Calculated properties

compound  case  method  remark  result
the aqueous cleavage of the Si-Ge bond of Si(SiH3)2(OH)-GeH3 (a cluster model of SiGe) by HF2⁻  3 further explicit waters, etchant at 1 mol/L, associative path  ωB97M-V/SMD//B3LYP-D4  this method missed its lab check; the change with temperature is unreliable; ωB97M-V's barriers for Ge and SiGe are far above those from measured etch rates  Δ‡G at 80 °C (greatest increase from the reactants or any preceding local minimum) 60.2 kJ mol⁻¹; decadic logarithm of the Eyring–Polanyi rate per bond in s⁻¹ at 80 °C with etchant at 1 mol dm⁻³ 4.0
HCl attack on a Ge(OH)-OGeOH cluster representing GeO with Ge–O bond rupture in aqueous medium  3 additional explicit water molecules, 1 M preassociated etchant, associative pathway  ωB97M-V/SMD//B3LYP-D4  this method missed its lab check; the change with temperature is unreliable  Δ‡G at 80 °C (greatest increase from the reactants or any preceding local minimum) 22.8 kJ mol⁻¹; decadic logarithm of the Eyring–Polanyi rate per bond in s⁻¹ at 80 °C with the pre-formed etchant complex at 1 mol dm⁻³ 9.5
aqueous Ge–Ge bond scission in the Ge model cluster Ge(OH)F<sub>2</sub>–GeH<sub>3</sub> by HF  explicit solvation by 3 further H2O, 1 mol dm⁻³ etchant, by an associative mechanism  ωB97M-V/SMD//B3LYP-D4  this method missed its lab check; the change with temperature is unreliable; ωB97M-V's barriers for Ge and SiGe are far above those from measured etch rates  Δ‡G at 80 °C (greatest increase from the reactants or any preceding local minimum) 209.4 kJ mol⁻¹; decadic logarithm of the Eyring–Polanyi rate per bond in s⁻¹ at 80 °C with etchant at 1 mol dm⁻³ -18.1
aqueous cleavage of the Ge-Ge bond of GeH(OH)<sub>2</sub>-GeH<sub>3</sub> (a cluster model of germanium) by F⁻ with NH<sub>4</sub>⁺  3 additional explicit water molecules, 1 M preassociated etchant, direct pathway without adduct formation  ωB97M-V/SMD//B3LYP-D4  this method missed its lab check; the change with temperature is unreliable; ωB97M-V's barriers for Ge and SiGe are far above those from measured etch rates  Δ‡G at 80 °C (greatest increase from the reactants or any preceding local minimum) 136.1 kJ mol⁻¹; decadic logarithm of the Eyring–Polanyi rate per bond in s⁻¹ at 80 °C with the pre-formed etchant complex at 1 mol dm⁻³ -7.3
hydrolytic cleavage of the silicon–oxygen bond of the SiO<sub>2</sub> model compound SiF<sub>3</sub>-OSiH<sub>3</sub> by H<sub>3</sub>O⁺ in aqueous acid  explicit solvation by 6 further H2O, 1 mol dm⁻³ etchant, by an associative mechanism  ωB97M-V/SMD//B3LYP-D4  this method missed its lab check; the change with temperature is unreliable; rough, as its top isn't a saddle; probably too high, as the hydronium must stay beside the bond  Δ‡G at 80 °C (greatest increase from the reactants or any preceding local minimum) 53.2 kJ mol⁻¹; decadic logarithm of the Eyring–Polanyi rate per bond in s⁻¹ at 80 °C with etchant at 1 mol dm⁻³ 5.0; Δ‡G at 160 °C (greatest increase from the reactants or any preceding local minimum) 68.7 kJ mol⁻¹; decadic logarithm of the Eyring–Polanyi rate per bond in s⁻¹ at 160 °C with etchant at 1 mol dm⁻³ 4.7
the aqueous oxidation of the Si-Ge bond of Si(GeH3)3-GeH3 (a cluster model of SiGe) by H2O2 with NH3  3 further explicit waters, etchant at 1 mol/L, its parts already together, multistep oxidation  ωB97M-V/SMD//B3LYP-D4  this method missed its lab check; the change with temperature is unreliable; ωB97M-V's barriers for Ge and SiGe are far above those from measured etch rates  Δ‡G at 80 °C (greatest increase from the reactants or any preceding local minimum) 109.5 kJ mol⁻¹; decadic logarithm of the Eyring–Polanyi rate per bond in s⁻¹ at 80 °C with the pre-formed etchant complex at 1 mol dm⁻³ -3.3
Sc–O bond cleavage in ScF<sub>2</sub>(H<sub>2</sub>O)-OSc(OH)<sub>2</sub>(H<sub>2</sub>O) (a cluster model of Sc<sub>2</sub>O<sub>3</sub>) by OH⁻ in aqueous solution  1 M etchant, +3 explicit H2O, hydrolytic cleavage  ωB97M-V/SMD//B3LYP-D4  this method missed its lab check; the change with temperature is unreliable; the metal has fewer neighbors than in many solids, so may react far more easily than its film; the metal may hold too few waters; ωB97M-V's barriers on metals are below measured ones; forms with a further bridge, which can be much lower, were left out  Δ‡G at 80 °C (greatest increase from the reactants or any preceding local minimum) 38.0 kJ mol⁻¹; decadic logarithm of the Eyring–Polanyi rate per bond in s⁻¹ at 80 °C with etchant at 1 mol dm⁻³ 7.2
neutral aqueous hydrolysis of Zr(OH)<sub>3</sub>–OZr(OH)<sub>3</sub> (a cluster mimicking ZrO<sub>2</sub>) at the Zr–O bond  pure-water hydrolysis, 6 explicit water molecules added  ωB97M-V/SMD//B3LYP-D4  this method missed its lab check; the change with temperature is unreliable; the metal has fewer neighbors than in many solids, so may react far more easily than its film; the metal may hold too few waters; ωB97M-V's barriers on metals are below measured ones; forms with a further bridge, which can be much lower, were left out  Δ‡G at 80 °C (greatest increase from the reactants or any preceding local minimum) 47.6 kJ mol⁻¹; base-10 logarithm of the per-bond Eyring rate (s⁻¹) in neat water at 80 °C 5.8; Δ‡G at 160 °C (greatest increase from the reactants or any preceding local minimum) 49.7 kJ mol⁻¹; base-10 logarithm of the per-bond Eyring rate (s⁻¹) in neat water at 160 °C 7.0
HCl attack on an InCl<sub>2</sub>(H<sub>2</sub>O)-OIn(OH)<sub>2</sub>(H<sub>2</sub>O) cluster representing In<sub>2</sub>O<sub>3</sub> with In–O bond rupture in aqueous medium  with 3 extra waters treated explicitly, 1 mol L⁻¹ preassembled etchant, metal first coordinates the incoming group  ωB97M-V/SMD//B3LYP-D4  this method missed its lab check; the change with temperature is unreliable; the metal has fewer neighbors than in many solids, so may react far more easily than its film; the metal may hold too few waters; ωB97M-V's barriers on metals are below measured ones; forms with a further bridge, which can be much lower, were left out  Δ‡G at 80 °C (greatest increase from the reactants or any preceding local minimum) 42.7 kJ mol⁻¹; decadic logarithm of the Eyring–Polanyi rate per bond in s⁻¹ at 80 °C with the pre-formed etchant complex at 1 mol dm⁻³ 6.6
aqueous cleavage of the B-O bond of [BF3-OSiH3]⁻ (a cluster model of borosilicate glass) by water (helped by H3PO4)  reactants plus 3 explicit H2O, etchant conc. 1 M, direct non-adduct route  ωB97M-V/SMD//B3LYP-D4  this method missed its lab check; the change with temperature is unreliable  Δ‡G at 80 °C (greatest increase from the reactants or any preceding local minimum) 130.0 kJ mol⁻¹; decadic logarithm of the Eyring–Polanyi rate per bond in s⁻¹ at 80 °C with etchant at 1 mol dm⁻³ -6.4; Δ‡G at 160 °C (greatest increase from the reactants or any preceding local minimum) 142.6 kJ mol⁻¹; decadic logarithm of the Eyring–Polanyi rate per bond in s⁻¹ at 160 °C with etchant at 1 mol dm⁻³ -4.2
silicon nitride wet-etch step in which aqueous F⁻ with NH<sub>4</sub>⁺ breaks the Si-N bond of the model cluster Si(NH<sub>2</sub>)<sub>2</sub>(OH)-N(SiH<sub>3</sub>)<sub>2</sub>  3 additional explicit water molecules, 1 M preassociated etchant, associative pathway  ωB97M-V/SMD//B3LYP-D4  this method missed its lab check; the change with temperature is unreliable; probably overstates the barrier, as another protonated group would leave first; ωB97M-V's Si-N barriers are far below those from measured etch rates  Δ‡G at 80 °C (greatest increase from the reactants or any preceding local minimum) 75.1 kJ mol⁻¹; decadic logarithm of the Eyring–Polanyi rate per bond in s⁻¹ at 80 °C with the pre-formed etchant complex at 1 mol dm⁻³ 1.8